[HISS] MnNi2S6 (C2/m), sheet, 1 layer: total magnetic moment per atom = 0.33 μ_B/atom
[PBEsol] Fe₃Ir₈ intermetallic (C2/m, monoclinic), (100) surface plane, 8.1 Å film: total magnetic moment per atom = 0.74 μ_B/atom
[PBEsol] gadolinium nickel arsenide GdNi₄As₂ (P4₂/mnm, tetragonal), (100) surface plane, 10.8 Å film: total magnetic moment per atom = 1.04 μ_B/atom
[r2SCAN] MnCo₄ intermetallic (I4/m, tetragonal): total magnetic moment per atom = 2.14 μ_B/atom
[PBEsol] ThCr2Si2-type SmCo₂Si₂ (101) surface, 7.2 Å film: total magnetic moment per atom = 1.15 μ_B/atom
[HSE06] strontium cerium iridium oxide Sr₂CeIrO₆ (P2₁/c, monoclinic): total magnetic moment per atom = 0.10 μ_B/atom
[r2SCAN+D3(BJ)] HgMnF6 (C2/m): total magnetic moment per atom = 0.38 μ_B/atom
[r2SCAN] Pu₂O₂S (P-3m1, trigonal): total magnetic moment per atom = 2.00 μ_B/atom
[LDA] Cu₃GeO₄ (Pmn2₁, orthorhombic): total magnetic moment per atom = 0.00 μ_B/atom
[r2SCAN+rVV10] NbW₃Co₈ intermetallic (P-4m2, tetragonal): total magnetic moment per atom = 1.31 μ_B/atom
[r2SCAN+SOC] cadmium cobalt oxide CdCoO₂ (P4/mmm, tetragonal): total magnetic moment per atom = 0.75 μ_B/atom
[HISS] manganese iron boride MnFeB₂ (Amm2, orthorhombic), (010) surface plane, 4.3 Å film: total magnetic moment per atom = 1.53 μ_B/atom